Simulation summary

Formula; Case; Functional; Remark; ΔE relative to the polar Pca2_1 phase [meV per formula unit]
P42/nmc tetragonal ZrO2, Pb on 3.12% of cation sites, compensating O vacancies on 1.56% of O sites; cell and ions relaxed to zero stress, single Zr31PbO63 SQS cell; r2SCAN; the same calculation in r2SCAN+rVV10 missed its lab check; 29.3
Ti-doped tetragonal Hf0.5Zr0.5O2 (P42/nmc) with 3.12% of the cation sites substituted; cell and ions relaxed to zero stress, single Zr16Hf15TiO64 SQS cell; PBEsol; the same calculation in r2SCAN+rVV10 missed its lab check; 43.9
Sc/Nb co-doped orthorhombic Pbcn HfO2 with 6.25% Sc and 6.25% Nb on the cation sites; cell and ions relaxed to zero stress, single Hf28Sc2Nb2O64 SQS cell; r2SCAN; not checked against measurements; 11.9
tetragonal (P42/nmc) Hf0.5Zr0.5O2 with Nb on 12.5% of the cation sites and N on 6.25% of the anion sites; stress-free, one quasi-random Hf14Zr14Nb4O60N4 cell; r2SCAN; the same calculation in r2SCAN+rVV10 missed its lab check; 40.8
P42/nmc ZrO2 with 6.25 cation% Ce layered plane by plane into adjacent cation planes normal to the polar phase's c-axis; fully relaxed Zr30Ce2O64 supercell; r2SCAN+rVV10; this method missed its lab check; 13.8
Al,Ta co-doped antipolar orthorhombic Pbca HfO2 with 6.25% Al and 6.25% Ta on the cation sites; cell and ions relaxed to zero stress, single Hf28Al2Ta2O64 SQS cell; PBEsol; not checked against measurements; 0.5
tetragonal P42/nmc phase of Hf0.5Zr0.5O2 with La (6.25% of cation sites) and Ge (3.12% of cation sites), charge-balanced by vacancies on 1.56% of the O sublattice; cell and ions relaxed to zero stress, single Zr15Hf14La2GeO63 SQS cell; HSE06 on r2SCAN+rVV10 geometries; the same calculation in r2SCAN+rVV10 missed its lab check; -11.4
P42/nmc tetragonal ZrO2, Mn on 9.38% of cation sites, compensating O vacancies on 4.69% of O sites; cell and ions relaxed to zero stress, single Zr29Mn3O61 SQS cell; HSE06 on r2SCAN+rVV10 geometries; "the same calculation in r2SCAN+rVV10 missed its lab check; a more distorted form of the stress-free polar phase is lower; an electronic state is unsure"; -32.3
monoclinic (P21/c) HfO2 with Si on 6.25% of the cation sites, with the dopants filling adjacent cation planes in turn, normal to the polar phase's c axis; stress-free, Hf30Si2O64 cell; LDA; not checked against measurements; -41.4
P42/nmc tetragonal HfO2, Mg on 9.38% of cation sites, compensating O vacancies on 4.69% of O sites; cell and ions relaxed to zero stress, single Hf29Mg3O61 SQS cell; PBEsol; "the same calculation in r2SCAN+rVV10 missed its lab check; the tetragonal cell is distorted, and is tetragonal only on average; nearer to cubic than to tetragonal"; -25.4
monoclinic (P21/c) ZrO2 where La and Ga occupy 6.25% and 6.25% of the cation sites and compensating vacancies occupy 3.12% of the O sites; cell and ions relaxed to zero stress, single Zr28La2Ga2O62 SQS cell; PBEsol; "not checked against measurements; the polar phase is strongly distorted"; -24.5
antipolar o-Hf0.5Zr0.5O2 (Pbca) containing 3.12% Y and 3.12% Ga on a cation basis plus compensating V_O on 1.56% of the O sublattice; cell and ions relaxed to zero stress, single Hf15Zr15YGaO63 SQS cell; HSE06 on r2SCAN+rVV10 geometries; not checked against measurements; -8.3
Si-doped monoclinic HfO2 (P21/c, 12.5% of cation sites) with the dopants successively filling adjacent cation planes perpendicular to the a axis of the polar phase; fully relaxed Hf28Si4O64 supercell; r2SCAN+rVV10; not checked against measurements; -19.4
non-polar orthorhombic (Pbcn) Hf0.5Zr0.5O2 with Sn on 12.5% of the cation sites; stress-free, one quasi-random Hf14Zr14Sn4O64 cell; r2SCAN; not checked against measurements; 0.8
antipolar orthorhombic (Pbca) Hf0.5Zr0.5O2 doped with 3.12 cat.% C; cell and ions relaxed to zero stress, single Zr16Hf15CO64 SQS cell; HSE06 on r2SCAN+rVV10 geometries; not checked against measurements; -7.4
cobalt-doped HfO2, monoclinic P21/c polymorph, 9.38% cation-site substitution, 4.69% of O sites vacant as compensation; cell and ions relaxed to zero stress, single Hf29Co3O61 SQS cell; LDA; not checked against measurements; -41.7